r2SCAN gives CsKPdI2Cl2 (P2/m) (remark: doubtful: the cell and its end members may not have kept one structure) a CsKPdCl4–CsKPdI4 mixing energy (Pmmm endmembers as reference) of -1.329 meV atom⁻¹.